DFT results

Calculations on ScAgSSe in R3m with r2SCANh yield a calculated lowest direct bandgap of 2.741 eV. With r2SCAN+rVV10, we obtain for ZnAgYCa in F4̄3m a V/N of 23.3 A^3/atom.